Relaxed structures from a DFT study of Si on Hf's site near the interface of orthorhombic Hf0.5Zr0.5O2(100) on amorphous SiO2

They can include metastable forms and reference structures, such as a clean host or a free molecule. Learned potentials proposed many of the starting structures, and made any amorphous part.

A periodic cell (Hf24O174Si38Zr25, charge +2), relaxed in r2SCAN:
261
Lattice="11.3069 0 0 0.0483 11.343 0 0 0 25.8547" pbc="T T T"
O 9.659 7.981 0.007
O 11.146 10.254 0.034
O 2.862 6.002 0.084
O 6.693 1.074 0.234
O 4.909 7.693 0.203
O 9.262 1.88 0.279
O 0.322 6.774 0.288
O 7.235 8.846 0.258
O 2.403 10.903 0.338
O 4.837 4.114 0.509
Zr 2.385 1.8 0.895
Zr 9.077 4.118 0.907
Hf 1.079 4.973 0.881
Hf 3.511 9.277 1.006
Zr 11.273 8.581 1.18
Zr 4.605 5.901 1.256
Zr 6.795 10.67 1.297
Hf 10.43 0.598 1.405
Hf 5.89 2.759 1.403
Hf 8.202 7.383 1.387
O 4.184 1.621 1.836
O 10.889 3.695 1.798
O 8.761 10.746 1.764
O 6.554 6.208 1.869
O 1.851 8.414 1.898
O 0.884 1.072 2.446
O 7.652 3.312 2.398
O 1.971 3.366 2.41
O 5.262 10.055 2.404
O 3.103 5.566 2.548
O 8.887 5.605 2.569
O 9.881 7.923 2.557
O 4.134 7.852 2.659
O 11.005 10.218 2.675
O 6.414 1.018 2.835
O 0.689 6.127 2.921
O 7.454 8.682 2.964
O 2.963 10.742 3.001
O 9.751 1.624 3.103
O 5.259 4.003 3.166
Zr 4.513 0.476 3.615
Zr 0.167 2.857 3.593
Zr 2.374 7.287 3.622
Zr 7.072 5.105 3.668
Zr 9.251 9.689 3.707
Hf 3.319 4 3.812
Hf 5.609 8.553 3.928
Hf 7.944 1.828 4.031
Hf 10.297 6.287 4.01
Hf 1.208 10.878 3.962
O 10.34 4.262 4.516
O 5.799 6.492 4.532
O 1.254 8.813 4.476
O 8.049 11.088 4.542
O 3.586 2.046 4.568
O 0.505 1.283 5.039
O 7.445 3.575 4.965
O 5.088 10.332 5.031
O 3.064 5.602 5.136
O 9.61 8.081 5.065
O 1.64 3.558 5.162
O 8.486 5.845 5.23
O 3.915 8.107 5.275
O 10.704 10.387 5.272
O 6.173 1.35 5.513
O 0.368 6.542 5.626
O 6.961 8.749 5.645
O 2.483 11.096 5.683
O 9.188 1.991 5.767
Zr 2.213 1.815 6.24
Zr 9.037 4.037 6.323
Zr 0.105 8.646 6.267
Zr 6.916 10.688 6.279
Zr 4.627 6.476 6.355
Hf 10.366 0.625 6.643
Hf 1.396 5.11 6.644
Hf 8.196 7.402 6.605
Hf 3.655 9.737 6.638
Si 5.569 2.093 6.814
O 5.324 3.761 6.86
O 10.975 3.966 7.149
O 6.474 6.256 7.144
O 1.957 8.576 7.127
O 4.094 1.509 7.195
O 8.678 10.861 7.186
O 0.85 1.103 7.623
O 9.951 7.953 7.641
O 3.197 5.652 7.707
O 5.436 10.28 7.719
O 8.83 5.749 7.838
O 4.322 8.005 7.842
O 11.036 10.22 7.844
O 2.034 3.36 7.883
O 7.865 3.46 7.948
O 6.388 1.361 8.044
O 5.233 3.927 8.344
O 0.796 6.245 8.323
O 7.535 8.613 8.274
O 3.06 10.742 8.442
O 9.811 1.686 8.467
Zr 7.077 5.212 8.911
Zr 2.52 7.468 8.889
Zr 9.218 9.758 8.93
Zr 0.15 2.888 8.951
Zr 4.694 0.558 9.147
Hf 10.27 6.441 9.197
Hf 1.196 10.846 9.177
Hf 5.753 8.68 9.322
Hf 7.963 1.978 9.418
Hf 3.304 4.07 9.404
O 1.196 8.772 9.647
O 5.751 6.61 9.673
O 10.326 4.366 9.827
O 8.208 11.275 9.914
O 3.495 1.968 9.981
O 0.621 1.236 10.162
O 9.634 8.169 10.233
O 2.707 5.857 10.278
O 8.454 5.986 10.403
O 5.123 10.398 10.379
O 10.712 10.408 10.396
O 7.287 3.727 10.498
O 3.908 8.181 10.502
O 1.618 3.58 10.613
O 6.177 1.436 10.68
O 4.691 4.282 10.926
O 7.088 8.961 10.911
O 11.324 6.568 11.039
O 2.277 10.863 11.145
O 9.194 2.224 11.16
Zr 4.492 6.406 11.427
Zr 9.061 4.308 11.544
Zr 0.173 8.69 11.482
Zr 2.193 1.559 11.57
Hf 10.095 0.458 11.721
Zr 6.796 10.963 11.744
Hf 1.254 5.313 11.903
Hf 8.287 7.576 11.852
Hf 5.934 3.059 12.151
O 6.414 6.396 12.153
O 1.885 8.243 12.271
Hf 3.421 9.521 12.323
O 10.899 4.026 12.532
O 8.533 11.145 12.585
O 0.323 1.522 12.677
O 3.055 5.839 12.846
O 9.925 8.222 12.895
O 3.55 1.042 12.96
O 8.805 5.842 13.019
O 11.03 10.358 12.975
O 4.652 7.798 13.136
O 5.22 10.419 13.143
O 6.147 1.304 13.196
O 1.923 3.34 13.278
O 7.481 3.845 13.261
Si 0.314 2.928 13.464
O 4.553 3.507 13.547
O 7.31 8.348 13.493
Si 6.136 7.285 13.558
Si 4.845 0.536 13.829
O 0.845 5.913 13.802
Si 10.377 9.306 14.051
O 2.731 9.91 14.148
Si 7.834 5.192 14.185
Si 2.333 6.177 14.346
Si 3.199 3.565 14.399
O 6.513 6.087 14.62
O 0.357 8.726 14.817
O 11.043 2.74 14.902
O 9.232 9.617 15.139
O 2.934 4.937 15.199
O 2.614 7.505 15.188
Si 1.92 8.978 15.185
O 4.771 0.697 15.444
O 2.886 2.382 15.453
O 8.71 5.006 15.515
O 0.363 0.311 15.951
Si 11.065 1.782 16.213
Si 4.102 1.864 16.391
O 5.059 3.181 16.549
O 9.542 7.368 16.457
O 9.512 1.588 16.604
Si 9.238 8.957 16.645
O 1.829 9.606 16.688
Si 9.431 5.785 16.761
O 10.825 5.02 17.069
Si 0.571 10.527 17.138
O 0.565 2.634 17.32
O 7.499 3.087 17.336
O 7.815 9.163 17.433
O 10.489 9.694 17.385
Si 6.042 3.592 17.777
O 3.636 1.436 17.881
Si 8.702 2.178 17.872
Si 11.103 3.811 18.132
O 8.647 5.582 18.139
O 6.103 5.166 18.18
O 0.811 0.031 18.485
O 8.08 0.946 18.693
O 9.75 3.098 18.712
Si 7.09 8.925 18.898
Si 7.347 5.821 19.034
O 5.551 2.739 19.06
O 5.471 9.067 19.158
O 0.703 4.316 19.339
O 7.329 7.395 19.312
Si 4.227 1.859 19.353
O 1.293 6.904 19.669
O 7.789 9.967 19.918
Si 8.448 0.068 19.993
O 0.577 9.384 20.021
Si 0.318 10.96 19.952
O 4.648 0.52 20.124
O 10.072 11.245 20.102
O 3.283 2.676 20.407
Si 1.167 5.444 20.362
O 3.095 8.73 20.411
O 7.483 5.071 20.453
Si 1.556 8.244 20.545
Si 4.703 8.798 20.583
O 2.622 5.12 20.96
O 1.006 0.445 21.109
O 5.084 4.373 21.209
O 7.983 0.89 21.281
O 5.218 7.443 21.32
Si 3.571 3.925 21.431
O 0.147 5.544 21.626
Si 4.67 0.149 21.704
Si 6.585 4.62 21.714
O 5.088 9.932 21.684
O 1.05 7.963 22.07
O 7.215 3.261 22.3
O 3.253 0.365 22.402
Si 7.21 1.66 22.43
Si 1.684 0.631 22.54
O 5.709 1.077 22.521
Si 0.414 6.644 22.785
O 6.485 5.772 22.858
Si 5.465 7.033 22.865
O 3.387 3.68 23.037
O 1.405 2.111 23.145
O 4.066 6.726 23.61
O 1.174 10.903 23.643
O 10.369 6.796 23.659
O 6.169 8.231 23.735
O 8.014 1.353 23.813
O 1.571 6.212 23.821
Si 2.515 2.84 24.105
Si 2.789 6.95 24.599
O 3.319 1.731 24.962
O 2.606 8.471 25.147
Si 10.159 6.445 25.237
Si 5.868 8.707 25.224
Si 1.086 11.075 25.224
Si 7.87 1.895 25.294
O 1.852 3.56 25.468
O 10.654 4.798 25.488
O 7.379 3.4 25.64
O 5.192 10.128 25.628
O 0.55 1.205 25.756
O 8.605 5.9 25.796

A periodic cell (Hf24O174Si38Zr25, charge +2), relaxed in r2SCAN:
261
Lattice="11.3069 0 0 0.0483 11.343 0 0 0 25.8547" pbc="T T T"
O 11.145 10.284 0.039
O 2.849 6.008 0.123
O 4.933 7.654 0.195
O 7.245 8.857 0.238
O 6.718 1.062 0.323
O 9.271 1.899 0.301
O 0.299 6.776 0.294
O 2.411 10.915 0.318
O 4.812 4.07 0.509
Zr 2.404 1.855 0.89
Zr 9.079 4.131 0.936
Hf 1.061 4.973 0.889
Hf 3.5 9.277 0.976
Zr 11.254 8.598 1.179
Zr 4.598 5.86 1.254
Zr 6.795 10.626 1.315
Hf 10.463 0.614 1.397
Hf 8.217 7.406 1.381
Hf 5.881 2.751 1.473
O 4.204 1.554 1.77
O 10.893 3.69 1.807
O 1.826 8.417 1.838
O 8.739 10.816 1.827
O 6.56 6.214 1.873
O 0.915 1.095 2.439
O 2.016 3.432 2.428
O 5.257 10.116 2.431
O 7.698 3.332 2.507
O 3.175 5.613 2.634
O 8.867 5.638 2.564
O 4.149 7.93 2.626
O 9.859 7.963 2.562
O 10.985 10.24 2.671
O 0.672 6.14 2.93
O 7.432 8.753 2.923
O 6.358 1.118 3.006
O 2.916 10.652 2.965
O 9.8 1.603 3.115
O 5.276 4.048 3.093
Zr 4.399 0.461 3.593
Zr 0.257 2.892 3.592
Zr 6.999 5.17 3.609
Zr 2.404 7.363 3.589
Zr 9.217 9.732 3.735
Hf 8.05 1.78 4.013
Hf 3.381 4.121 3.983
Hf 10.292 6.28 4.011
Hf 5.606 8.652 3.953
Hf 1.179 10.889 3.96
O 3.493 2.052 4.441
O 10.307 4.233 4.496
O 5.763 6.549 4.465
O 1.215 8.806 4.485
O 8.009 11.141 4.664
O 0.516 1.312 5.02
O 2.78 5.874 5.127
O 9.528 8.081 5.055
O 5.192 10.523 5.104
O 7.208 3.497 5.161
O 1.657 3.603 5.208
O 8.417 5.748 5.219
O 3.947 8.203 5.232
O 10.702 10.397 5.257
O 6.932 8.718 5.632
O 2.537 11.148 5.607
O 0.173 6.525 5.717
O 9.195 2.045 5.757
O 6.396 2.442 5.781
O 4.579 4.258 5.816
Zr 2.253 1.839 6.242
Zr 4.582 6.46 6.309
Zr 0.078 8.636 6.277
Zr 9.128 4.056 6.403
Zr 6.96 10.593 6.544
Hf 10.397 0.662 6.63
Hf 8.16 7.38 6.586
Hf 3.628 9.754 6.617
Hf 1.397 5.173 6.668
Si 5.181 3.113 6.79
O 4.24 1.808 7.05
O 6.438 6.233 7.117
O 1.945 8.607 7.116
O 10.987 4.002 7.173
O 8.813 10.85 7.19
O 0.86 1.149 7.572
O 3.19 5.672 7.719
O 9.9 7.981 7.653
O 5.326 10.211 7.717
O 8.805 5.763 7.848
O 4.292 7.993 7.83
O 11.112 10.228 7.824
O 2.044 3.394 7.903
O 7.851 3.46 7.91
O 6.637 0.948 8.052
O 7.487 8.827 8.15
O 5.28 3.808 8.273
O 0.788 6.298 8.332
O 3.079 10.954 8.313
O 9.841 1.719 8.436
Zr 7.032 5.187 8.919
Zr 2.538 7.456 8.897
Zr 9.318 9.778 8.927
Zr 4.845 0.646 9.008
Zr 0.201 2.894 8.967
Hf 10.262 6.449 9.211
Hf 1.273 10.847 9.16
Hf 7.952 1.938 9.342
Hf 5.718 8.712 9.32
Hf 3.385 4.06 9.418
O 5.75 6.617 9.653
O 1.248 8.787 9.65
O 10.36 4.387 9.824
O 3.588 2 9.981
O 8.399 11.28 10.045
O 0.718 1.245 10.087
O 9.633 8.181 10.232
O 2.732 5.863 10.279
O 5.171 10.476 10.295
O 8.449 5.987 10.391
O 10.794 10.411 10.385
O 7.298 3.723 10.463
O 3.934 8.222 10.512
O 6.234 1.455 10.64
O 1.666 3.581 10.613
O 7.079 8.954 10.882
O 4.718 4.332 10.971
O 0.036 6.583 11.033
O 9.209 2.237 11.142
O 2.31 10.848 11.113
Zr 4.488 6.433 11.446
Zr 2.232 1.551 11.533
Zr 9.07 4.292 11.518
Zr 0.196 8.702 11.486
Hf 9.999 0.425 11.685
Zr 6.798 10.967 11.721
Hf 8.285 7.573 11.847
Hf 1.254 5.302 11.896
Hf 5.944 3.066 12.127
O 6.415 6.414 12.148
O 1.901 8.251 12.282
Hf 3.412 9.553 12.359
O 10.905 4.013 12.518
O 0.314 1.498 12.578
O 8.495 11.146 12.659
O 3.054 5.829 12.846
O 9.93 8.211 12.886
O 3.524 0.954 12.967
O 8.807 5.834 13.003
O 11.006 10.353 12.96
O 6.127 1.297 13.149
O 5.247 10.398 13.133
O 7.473 3.841 13.248
O 4.65 7.796 13.162
O 1.915 3.294 13.271
Si 0.303 2.872 13.415
O 4.534 3.448 13.527
O 7.318 8.351 13.488
Si 6.141 7.291 13.562
Si 4.852 0.517 13.816
O 0.843 5.895 13.794
Si 10.368 9.301 14.043
Si 7.838 5.186 14.17
O 2.734 9.891 14.189
Si 2.328 6.149 14.347
Si 3.186 3.525 14.387
O 6.522 6.085 14.613
O 11.013 2.655 14.846
O 0.35 8.721 14.808
O 9.228 9.607 15.14
O 2.927 4.899 15.186
O 2.597 7.472 15.202
Si 1.909 8.947 15.203
O 4.8 0.686 15.431
O 2.889 2.347 15.452
O 8.709 4.99 15.502
O 0.353 0.275 15.954
Si 11.049 1.747 16.191
Si 4.115 1.844 16.381
O 9.531 7.355 16.442
O 5.064 3.168 16.542
O 9.504 1.553 16.618
Si 9.228 8.943 16.642
Si 9.428 5.773 16.746
O 1.811 9.565 16.71
O 10.825 5.012 17.049
Si 0.558 10.498 17.146
O 0.555 2.625 17.276
O 7.505 3.079 17.332
O 7.805 9.146 17.435
O 10.475 9.671 17.397
Si 6.045 3.583 17.768
O 3.654 1.411 17.873
Si 8.702 2.167 17.88
Si 11.108 3.799 18.104
O 8.649 5.574 18.129
O 6.105 5.156 18.173
O 0.805 0.008 18.488
O 8.063 0.965 18.733
O 9.76 3.091 18.701
Si 7.085 8.912 18.902
Si 7.35 5.809 19.027
O 5.556 2.732 19.053
O 5.466 9.051 19.165
Si 4.235 1.847 19.343
O 0.71 4.306 19.312
O 7.327 7.381 19.319
O 1.265 6.899 19.663
O 7.777 9.961 19.919
Si 8.437 0.062 20.014
Si 0.307 10.953 19.957
O 4.657 0.514 20.127
O 0.561 9.379 20.056
O 10.061 11.238 20.098
Si 1.168 5.431 20.343
O 3.284 2.668 20.39
O 7.49 5.05 20.442
O 3.084 8.714 20.399
Si 1.546 8.23 20.548
Si 4.691 8.784 20.585
O 2.636 5.123 20.918
O 0.99 0.456 21.103
O 5.089 4.36 21.202
O 7.992 0.85 21.334
O 5.198 7.428 21.326
Si 3.571 3.923 21.407
O 0.169 5.509 21.628
Si 4.657 0.142 21.705
Si 6.591 4.602 21.703
O 5.062 9.921 21.689
O 1.067 7.93 22.079
O 7.216 3.243 22.297
O 3.238 0.376 22.392
Si 1.669 0.645 22.532
O 5.698 1.062 22.531
Si 7.199 1.645 22.455
O 6.496 5.758 22.846
Si 0.428 6.611 22.788
Si 5.464 7.008 22.864
O 3.367 3.69 23.012
O 1.382 2.126 23.13
O 4.078 6.673 23.626
O 1.159 10.921 23.64
O 10.376 6.771 23.655
O 6.164 8.216 23.725
O 1.576 6.184 23.84
O 7.971 1.364 23.864
Si 2.493 2.859 24.084
Si 2.8 6.926 24.605
O 3.297 1.752 24.94
O 2.634 8.458 25.118
Si 10.154 6.444 25.234
Si 5.866 8.686 25.216
Si 1.093 11.102 25.22
Si 7.859 1.897 25.349
O 1.84 3.59 25.449
O 10.637 4.792 25.502
O 5.19 10.104 25.635
O 7.364 3.397 25.725
O 0.562 1.232 25.757
O 8.6 5.91 25.802
O 9.652 7.994 25.844

A periodic cell (Hf24O174Si38Zr25, charge +2), relaxed in r2SCAN:
261
Lattice="11.3069 0 0 0.0483 11.343 0 0 0 25.8547" pbc="T T T"
O 11.176 10.273 0.036
O 2.864 6.001 0.148
O 6.745 1.054 0.245
O 4.944 7.652 0.212
O 7.264 8.844 0.247
O 9.307 1.875 0.282
O 0.32 6.76 0.312
O 2.442 10.903 0.333
O 4.861 4.082 0.458
Zr 2.429 1.847 0.906
Zr 9.112 4.101 0.925
Hf 1.081 4.96 0.908
Hf 3.529 9.262 0.994
Zr 11.283 8.591 1.176
Zr 4.62 5.844 1.266
Zr 6.81 10.65 1.302
Hf 10.496 0.602 1.397
Hf 5.918 2.745 1.395
Hf 8.238 7.393 1.378
O 4.239 1.564 1.769
O 10.929 3.682 1.828
O 8.763 10.811 1.827
O 6.584 6.198 1.857
O 1.848 8.409 1.865
O 0.955 1.085 2.44
O 7.721 3.288 2.416
O 5.273 10.079 2.408
O 2.067 3.412 2.476
O 8.883 5.611 2.583
O 4.161 7.907 2.643
O 9.891 7.938 2.556
O 3.225 5.578 2.674
O 11.016 10.227 2.674
O 6.418 1.018 2.879
O 0.701 6.117 2.942
O 7.463 8.728 2.929
O 5.315 4.021 3.049
O 2.959 10.666 2.981
O 9.858 1.597 3.104
Zr 4.458 0.458 3.575
Zr 0.319 2.873 3.613
Zr 7.013 5.147 3.601
Zr 2.422 7.331 3.601
Zr 9.237 9.704 3.723
Hf 8.062 1.717 3.932
Hf 5.636 8.633 3.946
Hf 3.48 4.094 4.046
Hf 10.311 6.257 4.01
Hf 1.214 10.891 3.963
O 3.556 2.026 4.488
O 10.344 4.22 4.536
O 5.815 6.555 4.457
O 1.258 8.813 4.506
O 8.032 11.101 4.655
O 0.566 1.301 5.025
O 7.272 3.41 4.966
O 9.555 8.052 5.044
O 2.838 5.831 5.14
O 5.223 10.505 5.091
O 8.431 5.711 5.245
O 3.971 8.188 5.243
O 1.744 3.564 5.274
O 10.718 10.39 5.255
O 6.367 2.367 5.481
O 6.979 8.712 5.628
O 2.568 11.156 5.621
O 9.209 2.018 5.697
O 0.234 6.546 5.693
O 4.831 4.316 5.867
Zr 2.397 1.816 6.318
Zr 4.594 6.444 6.325
Zr 0.092 8.626 6.269
Zr 9.11 3.981 6.365
Zr 6.979 10.573 6.541
Hf 10.422 0.667 6.577
Hf 8.164 7.341 6.574
Hf 3.643 9.744 6.603
Hf 1.402 5.168 6.665
Si 5.574 3.218 6.909
O 4.425 1.966 7.11
O 1.943 8.655 7.134
O 10.979 4.053 7.162
O 6.438 6.351 7.161
O 8.823 10.91 7.204
O 7.249 3.515 7.493
O 0.817 1.204 7.572
O 9.87 7.948 7.646
O 3.153 5.715 7.712
O 5.308 10.247 7.711
O 11.099 10.239 7.819
O 2.039 3.41 7.947
O 8.771 5.632 7.874
O 4.272 8.024 7.856
O 6.655 0.948 8.069
O 7.478 8.894 8.142
O 9.699 1.99 8.309
O 0.765 6.324 8.331
O 3.059 11.104 8.252
O 5.158 3.994 8.397
Zr 6.92 5.242 8.938
Zr 2.518 7.471 8.902
Zr 9.309 9.777 8.91
Zr 4.825 0.701 8.986
Zr 0.194 2.943 8.95
Hf 1.262 10.879 9.146
Hf 10.23 6.433 9.203
Hf 5.695 8.764 9.319
Hf 7.932 1.898 9.353
Hf 3.374 4.092 9.433
O 1.248 8.827 9.645
O 5.72 6.679 9.676
O 10.352 4.409 9.845
O 3.575 2.033 10.018
O 8.422 11.331 10.029
O 0.643 1.268 10.074
O 9.617 8.185 10.217
O 7.337 3.707 10.332
O 2.716 5.888 10.295
O 5.146 10.516 10.286
O 8.408 6.01 10.401
O 10.773 10.421 10.377
O 3.916 8.264 10.53
O 1.618 3.593 10.643
O 6.215 1.477 10.661
O 7.076 9.002 10.872
O 4.717 4.379 11.029
O 11.328 6.601 11.023
O 2.281 10.883 11.085
O 9.187 2.245 11.153
Zr 2.191 1.58 11.529
Zr 9.047 4.304 11.502
Zr 4.454 6.474 11.477
Zr 0.173 8.714 11.47
Hf 9.987 0.437 11.687
Zr 6.757 10.981 11.742
Hf 8.263 7.597 11.84
Hf 1.224 5.317 11.904
Hf 5.896 3.077 12.137
O 6.393 6.463 12.15
O 1.878 8.277 12.276
Hf 3.376 9.591 12.35
O 10.868 4.032 12.532
O 0.285 1.516 12.583
O 8.467 11.163 12.647
O 3.026 5.844 12.862
O 9.912 8.224 12.877
O 3.476 0.944 12.965
O 8.788 5.854 12.993
O 10.987 10.365 12.959
O 5.217 10.412 13.135
O 6.083 1.31 13.166
O 7.431 3.879 13.207
O 4.624 7.823 13.184
O 1.886 3.303 13.283
Si 0.272 2.889 13.421
O 4.499 3.429 13.55
O 7.299 8.392 13.484
Si 6.124 7.331 13.568
Si 4.806 0.528 13.824
O 0.815 5.904 13.806
Si 10.354 9.307 14.04
Si 7.816 5.213 14.154
O 2.711 9.902 14.191
Si 3.15 3.523 14.407
Si 2.3 6.154 14.361
O 6.51 6.117 14.61
O 0.335 8.726 14.804
O 11.001 2.663 14.857
O 9.216 9.61 15.14
O 2.898 4.902 15.199
O 2.578 7.478 15.21
Si 1.893 8.953 15.204
O 4.756 0.683 15.438
O 2.851 2.347 15.473
O 8.685 4.988 15.483
O 0.341 0.273 15.963
Si 11.037 1.745 16.195
Si 4.082 1.841 16.395
O 9.52 7.349 16.428
O 5.033 3.165 16.547
O 9.488 1.554 16.603
Si 9.216 8.936 16.638
Si 9.409 5.766 16.73
O 1.796 9.562 16.713
O 10.802 5 17.036
Si 0.544 10.494 17.153
O 0.537 2.617 17.289
O 7.482 3.07 17.318
O 7.792 9.132 17.429
O 10.461 9.665 17.4
Si 6.026 3.579 17.765
O 3.64 1.401 17.89
Si 8.681 2.161 17.864
Si 11.083 3.796 18.105
O 8.628 5.569 18.111
O 6.088 5.152 18.167
O 0.851 11.338 18.498
O 8.054 0.941 18.7
O 9.732 3.087 18.694
Si 7.078 8.901 18.901
Si 7.337 5.8 19.02
O 5.548 2.73 19.054
O 5.462 9.045 19.173
O 0.681 4.313 19.312
O 7.317 7.37 19.319
Si 4.236 1.838 19.356
O 1.261 6.898 19.672
O 7.785 9.946 19.91
Si 8.433 0.052 19.99
Si 0.303 10.949 19.969
O 4.684 0.513 20.138
O 0.554 9.375 20.083
O 10.058 11.243 20.094
Si 1.162 5.426 20.345
O 3.283 2.653 20.403
O 7.483 5.036 20.432
O 3.083 8.715 20.403
Si 1.547 8.226 20.56
Si 4.689 8.778 20.595
O 2.633 5.107 20.908
O 0.986 0.455 21.116
O 5.085 4.356 21.203
O 7.971 0.857 21.29
O 5.191 7.422 21.338
Si 3.569 3.914 21.413
O 0.177 5.5 21.64
Si 4.674 0.138 21.716
Si 6.59 4.595 21.7
O 5.065 9.914 21.698
O 1.085 7.916 22.094
O 7.212 3.235 22.293
O 3.25 0.384 22.386
Si 7.213 1.637 22.441
Si 1.681 0.642 22.538
O 5.718 1.043 22.556
O 6.504 5.751 22.841
Si 0.447 6.597 22.802
Si 5.471 7 22.873
O 3.37 3.689 23.019
O 1.394 2.118 23.148
O 4.092 6.662 23.647
O 1.191 10.908 23.646
O 10.396 6.758 23.666
O 6.177 8.202 23.736
O 8.042 1.351 23.816
O 1.593 6.168 23.855
Si 2.511 2.849 24.098
Si 2.813 6.915 24.626
O 3.322 1.743 24.949
O 2.638 8.446 25.138
Si 10.182 6.429 25.245
Si 5.886 8.676 25.227
Si 1.13 11.089 25.227
Si 7.912 1.883 25.3
O 1.869 3.577 25.472
O 10.676 4.776 25.503
O 5.209 10.097 25.631
O 7.418 3.387 25.656
O 0.597 1.219 25.762
O 8.635 5.891 25.815
O 9.677 7.982 25.845
